DFT results

Compound	System	Method	Remark	Result
heterobilayer with HfS₂ on top of polar CuInP₂Se₆	(√3×√3)R30° on (1×1), polar layer strained to fit, with HfS₂ on its Cu-bearing face and its dipole pointing toward that face	HSE06 on r²SCAN+rVV10 geometries	not checked against measurements	VBM energy difference ΔE_VBM (HfS₂ minus polar layer) -1.107 eV; HfS₂ VBM with respect to the vacuum level below the polar layer -7.342 eV; conduction band edge difference (HfS₂ minus polar layer) -1.178 eV; conduction band minimum of HfS₂ relative to the vacuum level below the polar layer -5.246 eV
polar α-In₂Se₃-type monolayer In₂S₃ carrying a GaSe-type InS monolayer on top	1×1 on 1×1 supercells, polar layer strained to fit, its dipole pointing away from the GaSe-type InS on its sixfold side	rev-vdW-DF2	not checked against measurements	valence band offset (GaSe-type InS's edge minus the polar layer's) 0.643 eV; valence band edge of GaSe-type InS relative to the vacuum below the polar layer -5.122 eV; conduction band offset (GaSe-type InS's edge minus the polar layer's) 1.002 eV; conduction band edge of GaSe-type InS relative to the vacuum below the polar layer -3.556 eV
SnS₂/Al₂Se₃ heterobilayer with polar α-In₂Se₃-type Al₂Se₃	1x1 on 1x1, misfit strain in the polar layer, its P away from SnS₂, 6-coordinate side at the interface	r²SCAN+rVV10	not checked against measurements	VBM energy difference ΔE_VBM (SnS₂ minus polar layer) -0.454 eV; SnS₂ VBM with respect to the vacuum level below the polar layer -5.059 eV; conduction band edge difference (SnS₂ minus polar layer) -0.348 eV; conduction band minimum of SnS₂ relative to the vacuum level below the polar layer -3.104 eV
SnSe₂/Al₂Se₃ heterobilayer with polar α-In₂Se₃-type Al₂Se₃	1×1/1×1 interface, polar sheet strained to commensurability, its P toward SnSe₂, contact on its CN = 4 side	r²SCAN+rVV10	not checked against measurements; rough, as the gap is nearly or fully closed	VBM energy difference ΔE_VBM (SnSe₂ minus polar layer) -1.098 eV; SnSe₂ VBM with respect to the vacuum level below the polar layer -8.087 eV; conduction band edge difference (SnSe₂ minus polar layer) -2.057 eV; conduction band minimum of SnSe₂ relative to the vacuum level below the polar layer -6.958 eV